O vacancy near the interface between monoclinic HfO2(001) and amorphous SiO2, HfO2 on top, 1.5 Å into monoclinic HfO2 from interface 1, site bonded to 3 Hf; HSE06 hybrid DFT (remark: one site in one model; this method missed its lab check); ε(+2/+1) − E_VBM (monoclinic HfO2) 3.39 eV; EC(m-HfO2) − E(+2/+1) 2.29 eV; Fermi level above the amorphous SiO2 VBM at which charge states +2 and +1 have equal formation energy 3.94 eV; trap level (+2/+1) below EC of a-SiO2 3.54 eV; ε(+1/0) − E_VBM (monoclinic HfO2) 3.98 eV; EC(m-HfO2) − E(+1/0) 1.70 eV
dissociative ionization of gaseous NiCl(OH) into Ni(OH) + Cl⁺ + 2 e⁻ by electron impact; PBE0-D3(BJ)//ωB97X-D3(BJ) (remark: not checked against measurements); thermochemical threshold at 0 K 17.23 eV